{"formula": "Cs2KCo(CN)6", "sg": "P21/c", "xc": "DFT-r2SCAN", "C46 [GPa]": -0.8}
{"formula": "Li2Sr3", "sg": "P42/mnm", "xc": "DFT-r2SCAN", "shortest Li–Li bond length [Å]": 3.16, "closest Li–Sr contact distance [Å]": 3.66}
{"formula": "FrCeZnTe3", "sg": "Cmcm", "xc": "r2SCAN+rVV10 shifted to the HSE06 gap", "calculated E_onset − E_g [eV]": 0.95, "direct-transition absorption onset at α = 10 × 10⁴ cm⁻¹ [eV]": 3.48, "linear absorption coefficient (direct transitions, 589 nm) [per μm]": 0.00, "η_max of an ideal 0.5 μm thick solar cell (direct transitions only) [%]": 5.2}
{"formula": "CuAgGa4", "sg": "P4/mmm", "xc": "DFT-r2SCAN", "shear modulus G [GPa]": 27.2, "tensile modulus [GPa]": 73.2, "negative ratio of transverse to axial strain": 0.34, "D_calc [g cm⁻³]": 7.13, "B [GPa]": 77.7, "universal anisotropy factor A_U": 0.69}